Within DFT (PBEsol), the (010) surface of iron tantalum oxide FeTa$_2$O$_6$ [C2/m, no. 12] (d$_{slab}$ = 3.8 Å) is found to have a surface formation energy of 0.7 J/m².
Within EAM (force field), the (010) surface of Pd3Ag4 [Immm] (9.9 Å film) is found to have a surface formation energy of 1.2 J/m².
Within hybrid DFT (HSE06), the (11-20) surface of HgBi2 [P-3m1] (9.0 Å film) (remark: doubtful: it includes the strain energy of another functional's geometry) is found to have a surface formation energy of 0.2 J/m².
The (10$\bar{1}$0) surface of lithium lanthanum arsenide Li$_3$LaAs$_2$ [P$\bar{3}$m1, no. 164] (d$_{slab}$ = 11.2 Å) was studied in PET-OMat-S (machine-learned potential), where its surface formation energy equals 1.0 J/m².
The (11$\bar{2}$0) surface of iridium rhodium zinc silicide IrRhZn$_4$Si$_2$ [P$\bar{6}$m2, no. 187] (d$_{slab}$ = 6.0 Å) was studied in DFT (r2SCAN) (remark: doubtful: the cell's symmetry or starting geometry may have kept it from a lower structure), where its surface formation energy equals 1.6 J/m².
Within r2SCAN-L, intermetallic MoIr (110) [P4/mmm, no. 123] (d$_{slab}$ = 9.7 Å) (remark: doubtful: it includes the strain energy of another functional's geometry) is found to have a surface formation energy of 3.1 J/m².
Within DFT (PBEsol), the (100) surface of La2Ni4P3 [I-4m2] (3.9 Å film) is found to have a surface formation energy of 1.6 J/m².
The (100) surface of titanium niobium germanide TiNbGe [I4/mmm, no. 139] (d$_{slab}$ = 11.2 Å) was studied in DFT (PBEsol), where its surface formation energy equals 2.3 J/m².
Within SOGGA, the (100) surface of MgGaNO [Pca21] (5.6 Å film) (remark: doubtful: it includes the strain energy of another functional's geometry) is found to have a surface formation energy of 1.5 J/m².
Within DFT (PBEsol), L12 YbTl$_3$ (111) (d$_{slab}$ = 5.4 Å) is found to have a surface formation energy of 0.5 J/m².
intermetallic Ir$_4$Cu (101) [I4/m, no. 87] (d$_{slab}$ = 6.4 Å) was studied in r2SCAN+SOC (remark: doubtful: it includes the strain energy of another functional's geometry), where its surface formation energy equals 3.0 J/m².
Within DFT (PBEsol), intermetallic Rh$_4$Pt (101) [I4/m, no. 87] (d$_{slab}$ = 9.7 Å) is found to have a surface formation energy of 2.8 J/m².
Within DFT (PBEsol), intermetallic TiIrCoAl (110) [P4mm, no. 99] (d$_{slab}$ = 4.3 Å) is found to have a surface formation energy of 2.0 J/m².
intermetallic CaCuAl (100) [I4/mmm, no. 139] (d$_{slab}$ = 4.3 Å) was studied in DFT (PBEsol), where its surface formation energy equals 1.0 J/m².
intermetallic BaCaPt (100) [P4/nmm, no. 129] (d$_{slab}$ = 11.8 Å) was studied in DFT (PBEsol), where its surface formation energy equals 0.5 J/m².
intermetallic Au$_2$CuSn$_3$ (11$\bar{2}$0) [P6$_3$22, no. 182] (d$_{slab}$ = 11.1 Å) was studied in r2SCAN+D3(BJ), where its surface formation energy equals 0.9 J/m².